First-principles data

Cu4W3NbTi4 (#2), P = 10 GPa | HSE06 hybrid DFT | V/N 14.1 Å^3/atom
chalcopyrite CuBSe2 | r2SCAN meta-GGA | V/N 16.9 Å^3/atom